Computed values

compound  symmetry  case  functional  remark  result
the gas-phase reaction W(NEt2)5 → W(NHEt)(NEt2)4 + C2H4  -  -  transition-state theory on r²SCAN-D4//PBE0-D3(BJ)  not checked against measurements  log10 k∞ (s⁻¹) at 200 °C -15.2; log10 k∞ (s⁻¹) at 300 °C -10.1; log10 k∞ (s⁻¹) at 400 °C -6.6
the reaction SiN* → N* + Si* on Al-terminated Al3Ta(110)  -  -  harmonic transition-state theory on r²SCAN+rVV10//rev-vdW-DF2  the same calculation in rev-vdW-DF2 missed its lab check on barriers; a lower minimum than the products' lies just after the saddle  log10 of the backward rate constant in site⁻¹ s⁻¹ at 300 °C and unit coverages 12.4
amorphous SiO2 with 4.1 OH per nm²  -  C atom (in C6H16NSi; bonded to H, N and 2 C; one of 2 alike) of reacted SiH3(NiPr2) (split into C6H16NSi (on O) and H (on Si)), coverage 0.69 per nm²  r²SCAN ΔSCF on r²SCAN+rVV10 geometries  its lab check passed, but had no case like this; one small patch, and a learned potential made the glass; the surface is metastable, as it has a lower form; other products may be lower  carbon 1s ionisation energy referred to the adsorbate-free surface's vacuum level after calibration against a single measured line 291.54 eV
aqueous cleavage of the Si-O bond of Si(OH)3-OB(OH)3⁻ (a cluster model of borosilicate glass) by acid hydrolysis with H3O⁺  -  microsolvated by 3 extra waters, 1 mol/L etchant, associative route  ωB97M-V/C-PCM//B3LYP-D4  this method missed its lab check; the change with temperature is unreliable  log10 of the reaction rate per bond in 1/s from the Eyring equation at 80 °C with 1 M etchant 2.7; log10 of the reaction rate per bond in 1/s from the Eyring equation at 160 °C with 1 M etchant 4.4
NH2/NH-terminated amorphous Si3N4 (4.3 NH2/nm², 4.3 NH/nm²)  -  reaction AlH3(NMe3) → AlH3* + NMe3 (AlH3(NMe3) = trihydrido(trimethylamine)aluminium), at a gas pressure of 10 Pa, in a 1.16 nm² simulation cell  transition-state theory on HSE06-D3(BJ)//r²SCAN+rVV10  not checked against measurements; its edge-sharing tetrahedra may be unusually reactive; one patch of a glass that a learned potential made; the slab has a lower form  −k_B d ln k_des/d(1/T) of the gaseous product at 250 °C 0.45 eV; log10 of the rate coefficient for desorption of the gaseous product in s⁻¹ at 250 °C 11.5
clean copper (111) surface  -  reaction HfCp(NMe2)3 → C11H22HfN3* + H* (by C-H scission; HfCp(NMe2)3 = (cyclopentadienyl)tris(dimethylamido)hafnium) at a full inhibitor layer of aniline (bound by aniline → C6H6N* + ½ H2; 5.4 per nm²), less one molecule per cell,, at a gas pressure of 10 Pa, in a 1.48 nm² simulation cell  transition-state theory on optB88-vdW//r²SCAN+rVV10  not checked against measurements; an unconfirmed saddle; with estimated vibrations  activation energy for reaction out of the adsorbed state from the Arrhenius equation at 250 °C 2.25 eV; log10 of the forward rate constant from the adsorbed state (s⁻¹) at 250 °C -9.0; lg of the reactive collision probability at the surface at 250 °C -21.3
argutite (germanium dioxide)  -  Sn(Ge) defect, neutral charge state, isotropic average  HSE06 (partly with r²SCAN force constants) + T-matrix and Boltzmann transport  the same calculation in r2SCAN missed its lab check  defect concentration giving Δκ_L/κ_L,0 = −10% at 300 K 7.2e+19 cm⁻³
surface reaction TiBr4(ads) + SiCl3(ads) → TiBr3(ads) + SiBrCl3(ads) on Si-terminated C54 TiSi2(111)  -  -  harmonic transition-state theory on r²SCAN+rVV10//rev-vdW-DF2  the same calculation in rev-vdW-DF2 missed its lab check on barriers; close to its periodic image, so may depend on the cell's size; further bonds break past the saddle  log₁₀(k_1/s⁻¹), forward step, per site with θ = 1 for each adsorbed reactant, T = 200 °C -6.7; log₁₀(k_1/s⁻¹), forward step, per site with θ = 1 for each adsorbed reactant, T = 300 °C -3.4; log₁₀(k_1/s⁻¹), forward step, per site with θ = 1 for each adsorbed reactant, T = 400 °C -1.0; log10 of the backward rate constant in site⁻¹ s⁻¹ at 300 °C and unit coverages 1.6
the gas-phase dissociative ionization e⁻ + AlMe2(NHMe) → AlMe2⁺ + NHMe + 2 e⁻  -  -  CCSD(T)//ωB97X-D3(BJ)  not checked against measurements  thermochemical threshold at 0 K 10.58 eV
magnesium oxide  No. 225  C(O) defect, charge q = 0, 2S = 2, n_def = 1×10²⁰ cm⁻³  r²SCAN + T-matrix and Boltzmann transport  this method missed its lab check; leaves out scattering by the defect's spin or reorientation; the change in the bonds probably reaches beyond the atoms calculated  average phonon-defect scattering rate at 2 THz due to the mass difference only 0.0022 ns⁻¹; average phonon-defect scattering rate at 3 THz due to the mass difference only 0.010 ns⁻¹; average phonon-defect scattering rate at 4 THz due to the mass difference only 0.030 ns⁻¹; average phonon-defect scattering rate at 6 THz due to the mass difference only 0.12 ns⁻¹; average phonon-defect scattering rate at 8 THz due to the mass difference only 0.18 ns⁻¹; average phonon-defect scattering rate at 12 THz due to the mass difference only 8.1 ns⁻¹
*CH3C(CH)CH → *CH3C(C)CH + *H on Mo3Si(110) (Si-terminated)  -  -  rev-vdW-DF2  -  C–H distance in the transition state, breaking bond 1.75 Å; magnitude of the imaginary vibrational wavenumber at the saddle point, slab kept rigid 575 cm-1; net QTAIM charge on the adsorbate in the transition state -2.06 e; ZPE difference between transition state and initial state -0.14 eV
overlayer of C atoms on the mixed Mo/Si termination of tetragonal MoSi2(110)  -  1.25 nm² surface supercell  RPBE//rev-vdW-DF2  not checked against measurements; the surface itself rearranges; lies above a mixture of thinner and denser layers in rev-vdW-DF2  adlayer formation energy per adsorbate at 5.6/nm², with gaseous CH4 and H2 as reference states 2.58 eV
H interstitial in amorphous In-Ga-Zn-O (In:Ga:Zn = 2:2:1)  -  average over sites  HISS  a learned potential made the glass; not checked against measurements  E_a,min (single proton hop to another O, q = +1) 0.74 eV
gaseous CrOCl2  -  name: dichlorooxochromium  ωB97M-V without VV10//ωB97X-D3(BJ)  not checked against measurements  orientationally averaged static electronic polarizability 9.45 Å3
cleavage of the Ge–Si bond by aqueous F⁻ in the GeH(SiH3)(OH)-SiH3 cluster model of SiGe  -  3 more waters included explicitly, 1 mol dm⁻³ etchant, proceeds directly with no adduct  PBE0-D3(BJ)/SMD//B3LYP-D4  this method missed its lab check; ωB97M-V's barriers for Ge and SiGe are far above those from measured etch rates  effective activation Gibbs energy at 25 °C (maximum rise above the lowest preceding minimum, reactants included) 139.0 kJ/mol; log10 of the reaction rate per bond in 1/s from the Eyring equation at 25 °C with 1 M etchant -11.6
one He atom on free-standing pristine monolayer 1T-HfS2  -  -  r²SCAN+rVV10  r2SCAN+rVV10 missed its lab check on the few such cases measured  ΔE_ads in the physisorption well (negative when bound) -0.010 eV
gaseous AlMeI2  -  name: diiodo(methyl)aluminium  ωB97M-V//ωB97X-D3(BJ)  not checked against measurements  adiabatic electron affinity E_ea 1.12 eV; anion vertical electron detachment energy (VEDE) 2.08 eV
transition state of the gas-phase protolysis Ir(acac)(CO)2 + HCl → IrCl(CO)2 + Hacac  -  singlet path; Hacac: acetylacetone (enol), acac: acetylacetonate  ωB97X-D3(BJ)  -  breaking Ir–O bond length 2.08 Å; MBO(Ir–O) for the breaking bond 0.59; breaking H–Cl bond length 1.58 Å; MBO(H–Cl) for the breaking bond 0.50; length of the developing iridium–chlorine bond 2.72 Å; MBO(Ir···Cl) for the bond being formed 0.34
WH2F2⁺ formation from gas-phase WH2F3 (e⁻ + WH2F3 → WH2F2⁺ + F + 2e⁻)  -  -  CCSD(T)//ωB97X-D3(BJ)  not checked against measurements  thermochemical threshold at 0 K 13.00 eV
isolated system of one neutral beryllium atom and one neutral iridium atom  -  energy: CM frame, scattering: classical, potential: repulsive part, state: lowest found  scalar-relativistic ωB97M-V  not checked against measurements  momentum transfer cross-section σ_mt at a collision energy of 100 eV 2.35 Å²; momentum transfer cross-section σ_mt at a collision energy of 300 eV 1.34 Å²; momentum transfer cross-section σ_mt at a collision energy of 1000 eV 0.636 Å²; momentum transfer cross-section σ_mt at a collision energy of 3000 eV 0.282 Å²
protonolysis reaction TiBr4(g) + HCl(g) → TiBr3Cl(g) + HBr(g)  -  -  r²SCAN-D4//ωB97X-D3(BJ)  the same calculation in ωB97M-V missed its lab check on activation energies  enthalpy barrier at 298 K with respect to the free reactants on the singlet potential energy surface 39.7 kJ/mol
adsorbed CF2 on a hydroxylated rutile SnO2(110) slab with 4.7 terminal OH and 4.7 bridging OH per square nanometre  -  coverage 0.78 × 10¹⁴ cm⁻², molecular state  RPBE-D3//r²SCAN+rVV10  not checked against measurements; depends on the slab's thickness; at best metastable, as a reacted form is lower in r2SCAN+rVV10; a bond of the surface opens  adsorption energy (negative if bound) -1.15 eV
isolated system of one neutral silicon atom and one neutral manganese atom  -  lowest-energy state found, zero impact parameter, as a function of c.m. collision energy  scalar-relativistic MP2  not checked against measurements; less sure, as one determinant describes the pair poorly  distance of closest approach r_0 at E = 10 eV 1.387 Å; distance of closest approach r_0 at E = 30 eV 1.145 Å
H3O⁺-promoted acid hydrolysis of the Si-F bond of the halogen-etched Si model cluster Si(SiH3)3-F in water  -  no further explicit waters, etchant at 1 mol/L, direct path with no adduct  PBE0-D3(BJ)/SMD//B3LYP-D4  this method missed its lab check; with so few waters the separated reactants lie too high, so the etchant seems too reactive  relative Gibbs energy of the pre-reactive complex (25 °C, separated reactants as zero) 17.7 kJ/mol; ΔG‡ relative to separated reactants (Si-O forming, Si-F breaking, H transfer, 25 °C) 180.7 kJ/mol; free energy of the product complex with respect to the isolated reactants at 25 °C 65.0 kJ/mol
the gas-phase dissociation SiCl2(NHtBu)⁻ → SiCl2⁻ + NHtBu  -  -  ωB97M-V//ωB97X-D3(BJ)  not checked against measurements  D(0 K) 3.68 eV
gaseous TaHCl2⁻  -  quartet, anion of: dichlorohydridotantalum  ωB97X-D3(BJ)  a ground state's spin is unsure  Ta-H internuclear distance 1.830 Å; tantalum–chlorine distance (centre to ligand) 2.400 Å; bond angle ∠(Cl–Ta–Cl) 123 deg; smallest ∠(Cl–Ta–H) 116 deg; θ_max(Cl–Ta–H) 117 deg
decomposition of surface-bound CH2NH to surface-bound CHNH and hydrogen adatom on Mo(321)  -  -  r²SCAN+rVV10//rev-vdW-DF2  the same calculation in rev-vdW-DF2 missed its lab check  E_TS − E_IS, with the adsorbed reactant as initial state 0.49 eV; E_TS − E(gas-phase reactant) -2.47 eV
C2H5 on Co(0001)  -  -  RPBE//rev-vdW-DF2  the same calculation in rev-vdW-DF2 missed its lab check  energy of formation from CH4(g) and H2(g) 1.99 eV
a (100) superlattice of rutile TiO2 and SnO2  -  3 and 1 cation planes in turn, stress-free, space group P2, the ideal rutile cell's axes  PBEsol on r²SCAN+rVV10 geometries  not checked against measurements  average titanium Born charge along a 5.45 e; ⟨Z*_bb⟩ of Ti 5.93 e; average dynamical effective charge of titanium in the c direction 7.54 e; average tin Born charge along a 5.84 e; ⟨Z*_bb⟩ of Sn 4.96 e; average dynamical effective charge of tin in the c direction 4.33 e
clean (10-10) surface of AlN  -  F atom (in CF; bonded to C) of reacted CF2 (split into CF (on Al and N) and F (on Al)), at a coverage of 1.08/nm²  r²SCAN+rVV10  other products may be lower  internuclear distance of the fluorine-carbon bond 1.37 Å; height above the topmost non-hydrogen atom of the adsorbate-free surface 1.9 Å
In-Ga-Zn oxide (amorphous, 3:1:1 metal atomic ratio)  -  In atom (neighbours O at 2.08, 2.11, 2.21, 2.22 and 2.32 Å; nearest metal Zn at 3.19 Å; 2.2 Å from the defect) at an O vacancy (charge +2; the missing O was bonded to 3 In; nearest metals In at 2.2 Å, In at 2.2 Å, In at 2.7 Å, In at 3.4 Å and In at 3.6 Å)  LAK on r²SCAN geometries  such values missed their lab check, which had only other elements; a learned potential made the glass; includes a lasting rearrangement of the glass  ¹¹⁵In NQCC (C_Q) -183 MHz; quadrupole asymmetry parameter η 0.47
the first intermediate in the aqueous cleavage of the Si-N bond of Si(OSiH3)3-NHSiH3 (a cluster model of silicon oxynitride) by water (helped by H3PO4)  -  3 further explicit waters, etchant at 1 mol/L, associative path; at this point: adduct  ωB97M-V/SMD//B3LYP-D4  -  Wiberg bond index of the Si–N bond to the leaving group 0.44; intrinsic atomic orbital (IAO) charge on the Si center 1.86 e; IAO atomic charge on the departing N atom -0.94 e